We ran PBEsol on La3MnSb5 (space group P63/mcm) and found that its density of states within about 0.4 eV of the Fermi level is 0.511 states/eV per atom, its spin polarisation near the Fermi level is 16.41 % and its largest spin moment on one atom is 3.203 μB.
We ran rev-vdW-DF2 on Sn4TaS8Se2 (space group P3m1) and found that its density of states within about 0.4 eV of the Fermi level is 0.188 states/eV per atom.
We ran r2SCAN on Al5Ga3N7P (space group P3m1) (under +1.5% shear between [1-100] and [0001]) and found that its density of states within about 0.4 eV of the Fermi level is 0.056 states/eV per atom, its energy relative to the unstrained cell is 0.727 meV/atom and its shear stress is 1.320 GPa.
When SrLaCu2Al12 (space group I4/mmm) is calculated with PBEsol, the density of states within about 0.4 eV of the Fermi level is 0.294 states/eV per atom.
We ran OFR2 on NiFeCaSi2 (space group F222) and found that its density of states within about 0.4 eV of the Fermi level is 0.552 states/eV per atom.
We ran r2SCAN on Sn3Mn3Se2Te4 (space group P3m1) and found that its density of states within about 0.4 eV of the Fermi level is 0.232 states/eV per atom, its spin polarisation near the Fermi level is 14.94 % and its largest spin moment on one atom is 4.391 μB.
We ran PBEsol on Cu8U3ScSi8 (space group I4mm) ((001) plane strained biaxially by +1.5%) and found that its density of states within about 0.4 eV of the Fermi level is 1.103 states/eV per atom, its spin polarisation near the Fermi level is 64.50 %, its largest spin moment on one atom is 1.853 μB, its energy relative to the unstrained cell is 2.505 meV/atom and its mean in-plane stress, positive in tension is 1.986 GPa.
We ran MS-PBEl on Pt3Ti2S3Se7 (space group P3m1) and found that its density of states within about 0.4 eV of the Fermi level is 0.213 states/eV per atom.
When Ag5Te2Se (space group C2/c) is calculated with r2SCAN (remark: doubtful: the average over energy may be far from the value at the Fermi level itself, and can even change the other way), the density of states within about 0.4 eV of the Fermi level is 0.367 states/eV per atom.
When Sc2CrAuC (space group Cmmm) (spins parallel) is calculated with r2SCAN, the density of states within about 0.4 eV of the Fermi level is 0.463 states/eV per atom, the spin polarisation near the Fermi level is 4.88 % and the largest spin moment on one atom is 2.216 μB.
When Al3Cu6NbTi2 (space group P4/mmm) is calculated with PBEsol, the density of states within about 0.4 eV of the Fermi level is 0.611 states/eV per atom, the spin polarisation near the Fermi level is 1.18 % and the largest spin moment on one atom is 0.444 μB.
We ran HSE06 on AuPd5Sb3 (space group P6_3/mcm) (under 2.5 GPa pressure) and found that its density of states within about 0.4 eV of the Fermi level is 0.306 states/eV per atom.
We ran PBEsol on Au9InSn2 (space group P-6m2) (+3% biaxial strain in the (0001) plane) and found that its density of states within about 0.4 eV of the Fermi level is 0.335 states/eV per atom and its mean in-plane stress, positive in tension is 0.907 GPa.
We ran r2SCAN on Nb2V6SiGe3 (space group C2) and found that its density of states within about 0.4 eV of the Fermi level is 0.852 states/eV per atom.
When Pt5Mn3 (space group P2/m) ((001) plane strained biaxially by +0.5%) is calculated with HISS, the density of states within about 0.4 eV of the Fermi level is 0.331 states/eV per atom and the largest spin moment on one atom is 4.412 μB.
We ran r2SCAN on RuIr3Rh4Mn4Si4 (space group P-43m) and found that its density of states within about 0.4 eV of the Fermi level is 0.230 states/eV per atom, its spin polarisation near the Fermi level is 74.23 % and its largest spin moment on one atom is 3.798 μB.
We ran vdW-DF-C09 on Ti2ZrHfGe8 (space group Pmm2) and found that its density of states within about 0.4 eV of the Fermi level is 0.351 states/eV per atom.
When Ni3RuY4 (space group I4/mmm) ((001) plane strained biaxially by +1.5%) is calculated with r2SCAN, the density of states within about 0.4 eV of the Fermi level is 0.613 states/eV per atom, the energy relative to the unstrained cell is 4.206 meV/atom and the mean in-plane stress, positive in tension is 2.466 GPa.
When Hf2RuAl3 (space group P63/mmc) (+2.4% uniaxial strain along [11-20]) is calculated with HSE06, the density of states within about 0.4 eV of the Fermi level is 0.533 states/eV per atom, the energy relative to the unstrained cell is 5.401 meV/atom and the uniaxial stress, positive in tension is 4.537 GPa.
We ran rMGGAC on Pt2Zr2Se5Te3 (space group P3m1) ((0001) plane strained biaxially by +2.4%) and found that its density of states within about 0.4 eV of the Fermi level is 0.288 states/eV per atom.
We ran r2SCAN on Ni7RuGe4 (space group P-3m1) and found that its density of states within about 0.4 eV of the Fermi level is 0.565 states/eV per atom.
When GaInMo2O8 (space group Imm2) (under +4.5% shear between [001] and [010]) is calculated with MS-B86bl, the density of states within about 0.4 eV of the Fermi level is 0.252 states/eV per atom, the spin polarisation near the Fermi level is 71.36 % and the largest spin moment on one atom is 1.214 μB.
We ran HSE06 on RhIrMn3Se8 (space group Cm) (under 2 GPa pressure) (remark: not the ground state) and found that its density of states within about 0.4 eV of the Fermi level is 0.210 states/eV per atom, its spin polarisation near the Fermi level is 94.05 % and its largest spin moment on one atom is 4.297 μB.
When Cu6AgAuZn4 (space group I4/mmm) is calculated with HSE06, the density of states within about 0.4 eV of the Fermi level is 0.223 states/eV per atom.
When InAl (space group Pmma) is calculated with r2SCAN, the density of states within about 0.4 eV of the Fermi level is 0.437 states/eV per atom.
When FeCs2F6 (space group P-3m1) (in the ferromagnetic phase) is calculated with r2SCAN, the density of states within about 0.4 eV of the Fermi level is 0.310 states/eV per atom, the spin polarisation near the Fermi level is 100 % and the largest spin moment on one atom is 3.508 μB.
When Zn2NiCoSc2 (space group Pmma) is calculated with vdW-DF3-opt2, the density of states within about 0.4 eV of the Fermi level is 0.859 states/eV per atom.
When Nb3Ta3HfC7 (space group R3m) is calculated with GAM, the density of states within about 0.4 eV of the Fermi level is 0.320 states/eV per atom.
When AlFe5Ti6 (space group Immm) is calculated with rSCAN, the density of states within about 0.4 eV of the Fermi level is 0.772 states/eV per atom.
When Sc3As4 (space group I-43d) (at the lattice parameters of U3As4) is calculated with r2SCAN, the density of states within about 0.4 eV of the Fermi level is 0.734 states/eV per atom.
When Ga2CuIr2FeTi2 (space group P-4m2) (P-4m2 ordered phase, 100% dissimilar pairs) is calculated with r2SCAN, the density of states within about 0.4 eV of the Fermi level is 0.502 states/eV per atom.
When Ga4RhRu5Mn2 (space group Cm) is calculated with PBEsol (remark: not the ground state), the density of states within about 0.4 eV of the Fermi level is 0.608 states/eV per atom, the spin polarisation near the Fermi level is 23.29 % and the largest spin moment on one atom is 2.766 μB.